Compound & Space group & Functional & Result \\
\hline
La₂NiZn₃Ge₄ & #115 & r²SCAN & electronic DOS at the Fermi energy 0.33 per eV per atom \\
Ba2Cu5Zn12 & R-3m & r²SCAN & imaginary dielectric function ε_2 (interband only) at 0.5 eV 115; imaginary dielectric function ε_2 (interband only) at 0.75 eV 95; imaginary dielectric function ε_2 (interband only) at 1 eV 66; imaginary dielectric function ε_2 (interband only) at 1.25 eV 40; imaginary dielectric function ε_2 (interband only) at 1.5 eV 26; imaginary dielectric function ε_2 (interband only) at 2 eV 22 \\
MgGa₂P₂ & #194 & r²SCAN & orbital-resolved DOS at E_F for Ga 4s (eV⁻¹ per Ga atom) 0.027; orbital-resolved DOS at E_F for Ga 4p (eV⁻¹ per Ga atom) 0.018; orbital-resolved DOS at E_F for P 3p (eV⁻¹ per P atom) 0.052 \\
PtSe₂F & #2 & r²SCAN+rVV10 shifted to the HSE06 gap & refractive index extrapolated to infinite wavelength 3.44; electronic part of the relative permittivity (ε_el) 11.9; index of refraction n for 589 nm light 4.42; birefringence Δn at long wavelengths 0.919; optical birefringence at 589 nm 1.174; energy at which direct absorption first reaches 1 per micrometre 1.35 eV \\
CaPtSi & #198 & r²SCAN & electronic DOS at the Fermi energy 0.18 per eV per atom \\
Fe₅Ir₃ & #65 & r²SCAN & stiffness coefficient c44 78.3 GPa; stiffness coefficient c55 142 GPa; stiffness coefficient c66 148 GPa \\
C₂₁H₁₆O & #2 & r²SCAN+rVV10 & energy above hull (E_hull) 170 meV per atom; cohesive energy (E_coh) 5.35 eV atom⁻¹; density ρ 1.34 g cm⁻³ \\
Tl₃Ba₂UTe₆ & #12 & r²SCAN+rVV10 & calculated lowest direct bandgap 0.83 eV; calculated E_gap with SO coupling 0.76 eV \\
K₃Nb(O₂)₄ & #121 & HSE & calculated lowest direct bandgap 4.77 eV; calculated E_gap with SO coupling 4.63 eV \\
Mg6ZnIn2 & P-62m & r²SCAN & principal EFG component V_zz at the Zn site 3.83 ×10²¹ V/m²; (V_xx − V_yy)/V_zz at the Zn site 0.00; Zn quadrupolar coupling constant C_Q (absolute value) 11.3 MHz; highest Zn NQR frequency 3.39 MHz; principal EFG component V_zz at the In site 12.7 ×10²¹ V/m²; (V_xx − V_yy)/V_zz at the In site 0.00 \\
LiBaPd₂Ge₂ & #164 & r²SCAN & ω_p 4.54 eV; rms band velocity at the Fermi level 6.05 ×10⁵ m/s; bulk resistivity × electron mean free path 16.9 ×10⁻¹⁶ Ω m²; lowest free-carrier plasma energy 2.82 eV; maximum plasma frequency 5.19 eV; ρ × λ (best axis) 13.8 ×10⁻¹⁶ Ω m² \\
Hf₄IrCu & #65 & r²SCAN & average partial charge on iridium by Bader partitioning -2.25 e; average partial charge on copper by Bader partitioning -0.91 e \\